Simulation summary

| Crystal | Symmetry | Case | Functional | Remark | Result |
|---|---|---|---|---|---|
| Cr1 Mn1 O6 Ti1 | No. 149 | +2.4% shear strain between [0001] and [1-100] | PBEsol | not the ground state | net magnetic moment μ 0.56 μ_B/atom |
| TiMn4Al | F-43m | -4.5% biaxial strain in the (111) plane | LDA | - | density of states within about 0.2 eV of the Fermi energy 1.152 states/eV per atom |
| C2 Hf1 Ta1 | No. 166 | -1% biaxial strain in the (10-10) plane | PET-OMat-S (machine-learned potential) | - | V/N 11.6 Å³ per atom |
| Fe2Pt3Pd7 | C2/m | - | optB86b-vdW | doubtful: it includes the strain energy of another functional's geometry | ΔE_f -0.10 eV atom⁻¹ |
| C2 Tc1 U1 | No. 62 | +4.5% shear strain between [001] and [100] | r²SCAN | - | nearest-neighbor distance averaged over all atoms 2.165 Å; smallest first-neighbour distance of uranium 2.343 Å; longest center-to-vertex distance in the U coordination polyhedron 2.521 Å |
| CoCu | P-3m1 | - | LDA | - | density of states within about 0.2 eV of the Fermi energy 0.763 states/eV per atom; degree of spin polarisation around E_F -52.35 %; largest single-site spin moment (m_max) 1.585 μ_B; MAE per atom (> 0 for easy axis) 0.023 meV/atom; K_u 0.353 MJ/m³; local orbital moment on the most magnetic species 0.077 μ_B |
| Cu1 Pd1 Pt2 Sc4 | No. 166 | - | LDA | - | density of states within about 0.2 eV of the Fermi energy 0.661 states/eV per atom |
| Cd3 S2 Se1 | No. 115 | - | HSE06 | - | m_e* 0.14 m0 |
| MgMnCoPt | F-43m | - | r²SCAN | - | V/N 14.2 Å³ per atom |
| PbVS3 | Cmc21 | spins alternating (001) planes | HSE06 | - | largest single-site spin moment (m_max) 1.037 μ_B |
| Cs1 F1 I1 | No. 139 | - | PBEsol | - | ε_s 10.5 |
| C₂₆H₁₆Se₂ | No. 14 | - | rVV10 | - | hole eff. mass (directional harmonic avg.) 2.781 m0; modulus of rigidity (Hill average) 4.12 GPa; E_Hill 11.36 GPa; Poisson's ratio (Voigt–Reuss–Hill average) 0.377 |
| Ir1 Mn1 Ni1 V1 | No. 47 | - | r2SCAN+rVV10 | doubtful | density of states within about 0.2 eV of the Fermi energy 0.790 states/eV per atom; mean Fermi speed 3.244 10⁵ m/s; degree of spin polarisation around E_F -33.38 %; largest single-site spin moment (m_max) 3.351 μ_B; local orbital moment on the most magnetic species 0.014 μ_B |
| TaMnIr2 | Pmmm | +0.75% biaxial strain in the (001) plane | PBEsol | not the ground state | lattice parameter a 3.782 Å; lattice constant b 3.905 Å; cell length c 3.861 Å; ρ_calc 18.07 g/cm³; nearest-neighbor distance averaged over all atoms 2.702 Å; smallest first-neighbour distance of manganese 2.702 Å |
| Ba3 O1 S2 | No. 164 | P3m1 order with 17% unlike pairs | PBEsol | - | ΔE_f -2.24 eV atom⁻¹ |
| S1 Sc2 Y1 | No. 166 | - | HSE06 | - | V/N 24.0 Å³ per atom |